Calculated properties

NaHS (space group P21/m) was studied in HISS+SOC, where its calculated smallest direct gap equals 4.984 eV.
cubic InAuHf (space group F-43m, cubic) (+2% (001) biaxial strain, out-of-plane dimension fixed) was studied in DFT (PBEsol), where its energy relative to the unstrained cell equals 13.95 meV/atom and its mean in-plane stress, positive in tension equals 5.077 GPa.